Calculated properties

According to HSE, Pt3PdSi2 [No. 21] has a bulk modulus B of 213 GPa.
According to MACE-MPA-0+D3(BJ) (machine-learned potential), Ga2Br4ICl [No. 8] has a bulk modulus B of 18 GPa.
At the GGA-PBEsol level, Ti2PtPdGa2 [P-6m2] shows a bulk modulus B of 170 GPa.
According to rVV10, ZrTiS4Br4 [No. 5] has a bulk modulus B of 24 GPa.